Calculated properties

Compound; Space group; Case; Theory; net Bader charge of one oxygen atom located 1.0 Å from the centre of the defect [e]; net Bader charge of one oxygen atom located 2.0 Å from the centre of the defect [e]; net Bader charge of one silicon atom located 2.6 Å from the centre of the defect [e]; net Bader charge of one oxygen atom located 2.7 Å from the centre of the defect [e]; net Bader charge of one oxygen atom located 2.8 Å from the centre of the defect [e]; net Bader charge of one oxygen atom located 3.0 Å from the centre of the defect [e]
quartz (silica); No. 154; substitutional Sn on the Si site next to an interstitial H atom, charge +1; r²SCAN; -1.45; -1.39; 3.22; -1.39; -1.40; -1.61